CeCo12B6 (R-3m): theory against experiment

Net moment. Calculations give 0.465 μB/atom with r2SCAN. Measurements give 0.24 μB (saturation moment per atom, 4 K, at 2 T), 0.237 μB (saturation moment per atom, SrNi12B6 type, 77 K) and 0.284 μB (saturation moment per atom, SrNi12B6 type, 4.2 K).

Band gap. Calculations give 0.00 eV with r2SCAN. Measurements give 0 eV (a metal, no gap).

Lattice constant a. Calculations give 9.311 Å with PBEsol. Experiment gives 9.469 Å (SrNi12B6 type, 298 K) and 9.479 Å (SrNi12B6 type, 298 K).